[DFT (r2SCAN)] ScHfFe2Al4 (Pm): average Bader volume of Sc = 11.4 Å3, average Bader volume of Hf = 15.9 Å3, average Bader volume of Fe = 24.7 Å3, average Bader volume of Al = 13.0 Å3
[DFT (r2SCAN)] Sr2Nb2O5N (P4/mmm): average Bader volume of Sr = 16.4 Å3, average Bader volume of Nb = 9.4 Å3, average Bader volume of O = 13.1 Å3, average Bader volume of N = 14.7 Å3
[r²SCAN+rVV10] Ra6Po5 (No. 12): average Bader volume of Ra = 41.0 Å3, average Bader volume of Po = 63.8 Å3
[r²SCAN+rVV10] La4As3F (No. 65): average Bader volume of La = 24.2 Å3, average Bader volume of As = 34.0 Å3, average Bader volume of F = 17.3 Å3